Simulation summary

dicobalt hexacarbonyl tert-butylacetylene adsorbed on a free monolayer of h-BN, coverage 0.74 per nm², intact by rev-vdW-DF2//r2SCAN+rVV10 (remark: not checked against measurements) -> adsorption energy (negative if bound) -0.68 eV
low-density amorphous InGaZnO₄ (5.53 g/cm³), O atom (bonded to 4 In at 2.05 to 2.27 Å), pristine structure from quench run 5 by LAK on r2SCAN geometries (remark: such values missed their lab check; a learned potential made the glass) -> quadrupole coupling C_Q of ¹⁷O 1.60 MHz
*CH₃OH + *Cl → *CH₃O + *HCl on Mo(110) by RPBE//rev-vdW-DF2 (remark: probably too high; no saddle, and the path may rise further) -> energy of the proposed path's top above the separately adsorbed reactants 1.44 eV
amorphous In-Ga-Zn oxide (In:Ga:Zn = 10:1:1), Ga atom (bonded to 5 O; to 4 O without the defect; 3.84 Å from the defect) at interstitial H (charge -1; as H on metal; nearest metals In at 1.8 Å, In at 2.1 Å, In at 2.8 Å, In at 2.8 Å and In at 2.8 Å) by r²SCAN (remark: such values missed their lab check; a learned potential made the glass; usually not the lowest form at this charge) -> quadrupole coupling C_Q of ⁷¹Ga -13.0 MHz, field-gradient asymmetry η 0.81
Si–Si cleavage step in silicon wet etching by aqueous HF₂⁻ with NH₄⁺ (cluster model Si(OH)₃-SiH₃), 3 additional explicit water molecules, 1 M preassociated etchant, associative pathway by r2SCAN-D4/SMD//B3LYP-D4 (remark: this method missed its lab check; the change with temperature is unreliable) -> log10 of the Eyring rate per bond in s⁻¹ (80 °C, 1 mol/L of preassociated etchant) 0.7
bare W(110), tetrakis(dimethylamido)hafnium adsorbed on a full inhibitor layer of 3-hexyne (bound by hexyne → C6H9* + ½ H2; 3.4 per nm²), 1.48 nm² cell by r2SCAN+rVV10 (remark: not checked against measurements) -> molecular adsorption energy (negative if bound) -0.74 eV
the gas-phase abstraction TiBr4 + CH3 → TiBr3 + CH3Br by transition-state theory with Eckart tunneling on ωB97M-V//ωB97X-D3(BJ) (remark: not checked against measurements) -> log10 of the reaction probability per collision (100 °C, high-pressure limit) -7.0, log10 of the reaction probability per collision (200 °C, high-pressure limit) -6.1, log10 of the reaction probability per collision (300 °C, high-pressure limit) -5.5, log10 of the reaction probability per collision (400 °C, high-pressure limit) -5.1
vacant O site near the boundary between non-crystalline Al₂O₃ and non-crystalline In₃GaZn₂O₈, 2.2 Å into the a-Al₂O₃ from interface 1 by r²SCAN (remark: one site in one model; one charge is only metastable; a nearby site is lower; a lower state of another sort isn't counted; a lower structure may be missing; the same calculation in HSE06 missed its lab check) -> transition level above valence band of amorphous In3GaZn2O8 (+2/+1) 2.31 eV, transition level above valence band of amorphous In3GaZn2O8 (+2/0) 2.04 eV